1. dilithium molybdate in Fd-3m, #227: LAK (remark: doubtful) hole effective mass (harmonic mean over directions) 1.953 m_e
2. stannite Cu$_{2}$CdSiTe$_{4}$, +1.2% biaxial strain in the (110) plane: DFT (PBEsol) (remark: doubtful: the gap is so narrow that the bands may be inverted) hole effective mass (harmonic mean over directions) 0.117 m_e
3. Ag$_{2}$HfS$_{2}$Se in C2/m, #12, +2% uniaxial strain along [010], other dimensions held: DFT (PBEsol) hole effective mass (harmonic mean over directions) 0.598 m_e, ΔE vs. the undeformed cell 2.142 meV per atom, uniaxial stress (tension positive) 1.666 GPa
4. OCl2 in I41/amd, at 1 GPa: HSE06+D3 (remark: doubtful) hole effective mass (harmonic mean over directions) 3.229 m_e
5. Cu$_{4}$MnSi$_{2}$S$_{7}$ in C2, #5: r2SCAN meta-GGA (remark: doubtful) hole effective mass (harmonic mean over directions) 0.621 m_e
6. C$_{6}$H$_{3}$Br$_{3}$ in C2/c, #15: r2SCAN+D3(BJ) hole effective mass (harmonic mean over directions) 1.565 m_e
7. 4H-zinc(II) sulfide in P6$_{3}$mc, #186, +1.8% shear strain between [0001] and [1-100]: optB88-vdW hole effective mass (harmonic mean over directions) 0.431 m_e, ΔE vs. the undeformed cell 0.439 meV per atom, stress in shear 0.424 GPa; vs experiment: unstrained ZnS (wurtzite, P63mc): hole mass 0.6 m_e
8. zirconium tungstate in P-3m1, #164: LDA+U (remark: doubtful) hole effective mass (harmonic mean over directions) 4.133 m_e
9. Al$_{6}$GaP$_{4}$As$_{3}$ in R3m, #160, +1.6% biaxial strain in the (0001) plane: r2SCAN meta-GGA hole effective mass (harmonic mean over directions) 0.319 m_e, ΔE vs. the undeformed cell 6.312 meV per atom, mean biaxial stress (tension positive) 2.901 GPa
10. Li$_{2}$ThBi$_{2}$ in P-3m1, #164, at 3 GPa: LDA (VWN) hole effective mass (harmonic mean over directions) 0.276 m_e
11. In2Si2O7 in Fd-3m: DFT (PBEsol) hole effective mass (harmonic mean over directions) 1.605 m_e
12. Xe in Fm-3m: HLE17 (remark: doubtful: the result may owe much to the strain of another method's geometry) hole effective mass (harmonic mean over directions) 2.881 m_e
13. Ba2Hg4Si3GeO14 in Pm: DFT (PBEsol) hole effective mass (harmonic mean over directions) 2.295 m_e
14. Y$_{6}$ScAlN$_{8}$ in P2/m, #10: r2SCAN meta-GGA hole effective mass (harmonic mean over directions) 0.399 m_e
15. Cd$_{4}$PbS$_{5}$ in R3m, #160: DFT (PBEsol) hole effective mass (harmonic mean over directions) 1.052 m_e
16. RbLiH$_{2}$Br$_{2}$Cl$_{2}$ in C2, #5, -1.2% uniaxial strain along [010]: r2SCAN meta-GGA hole effective mass (harmonic mean over directions) 1.745 m_e
17. KIn$_{3}$Sb$_{2}$Te$_{2}$ in P-4m2, #115: SCAN+rVV10 (remark: doubtful: the gap is so narrow that the bands may be inverted) hole effective mass (harmonic mean over directions) 0.413 m_e
18. RbIBr2 in R-3m, +2.4% uniaxial strain along [0001], other dimensions held: r2SCAN meta-GGA (remark: doubtful) hole effective mass (harmonic mean over directions) 2.255 m_e
19. C$_{30}$H$_{36}$Br$_{2}$N$_{2}$S$_{4}$ in P-1, #2: rVV10 (remark: doubtful: the gap is so narrow that the bands may be inverted) hole effective mass (harmonic mean over directions) 3.939 m_e
20. lithium orthoantimonate in I4/mmm, #139: r2SCAN meta-GGA hole effective mass (harmonic mean over directions) 1.242 m_e
21. Ca$_{2}$LaBiO$_{6}$ in C2/m, #12: DFT (PBEsol) hole effective mass (harmonic mean over directions) 1.508 m_e, arithmetic mean of the Voigt and Reuss shear moduli 48.01 GPa, isotropic Young's modulus in the Voigt–Reuss–Hill (VRH) scheme 127.2 GPa, Poisson's ratio (Hill) 0.325, speed of sound (longitudinal, polycrystalline) 5.649 km s⁻¹
22. chalcopyrite silver gallium diselenide in I-42d, #122, +1.5% shear strain between [110] and [001]: r2SCAN meta-GGA hole effective mass (harmonic mean over directions) 0.245 m_e, ΔE vs. the undeformed cell 0.370 meV per atom, stress in shear 0.323 GPa
23. BaAl$_{2}$HfO$_{6}$ in P4/mmm, #123: DFT (PBEsol) hole effective mass (harmonic mean over directions) 1.997 m_e
24. Ag$_{3}$HfF$_{7}$ in Cm, #8, -2.4% uniaxial strain along [100]: DFT (PBEsol) (remark: doubtful) hole effective mass (harmonic mean over directions) 5.801 m_e
25. α-cadmium diphosphide, -1% biaxial strain in the (100) plane: optB88-vdW hole effective mass (harmonic mean over directions) 0.520 m_e
26. LiNb$_{13}$O$_{33}$ in C2/m, #12, +1.5% shear strain between [100] and [010]: r2SCAN meta-GGA (remark: doubtful: the cells may differ in a second way, such as a distortion that only some of them made, so their differences needn't come from the stated change) hole effective mass (harmonic mean over directions) 7.732 m_e, ΔE vs. the undeformed cell 0.127 meV per atom
27. Y$_{3}$InS$_{6}$ in Cmc2$_{1}$, #36, -1.5% uniaxial strain along [100]: r2SCAN meta-GGA hole effective mass (harmonic mean over directions) 0.644 m_e, ΔE vs. the undeformed cell 2.085 meV per atom, uniaxial stress (tension positive) -1.838 GPa
28. H2Ca2O3 in P-3m1, -0.8% uniaxial strain along [11-20]: GLLB-SC (remark: doubtful) hole effective mass (harmonic mean over directions) 2.138 m_e
29. Rb3SbF6 in R3: HSE06 hybrid DFT (remark: doubtful) hole effective mass (harmonic mean over directions) 6.840 m_e
30. C$_{12}$H$_{10}$Cl$_{2}$HgN$_{2}$O$_{4}$ in P-1, #2, at 2 GPa: r2SCAN+D3(BJ)-ATM (remark: doubtful) hole effective mass (harmonic mean over directions) 1.833 m_e
31. KLaSn$_{2}$O$_{6}$ in P4/mmm, #123: r2SCAN meta-GGA (remark: doubtful) hole effective mass (harmonic mean over directions) 1.956 m_e
32. ilmenite nickel titanium oxide in R-3, #148, at 4 GPa: r2SCAN meta-GGA hole effective mass (harmonic mean over directions) 1.550 m_e, max. atomic spin moment m$_{s}$ 1.635 μ_B; vs experiment: NiTiO3 (trigonal, R-3) at ambient pressure: ordered moment 2.2 μB (for Ni, 4.2 K)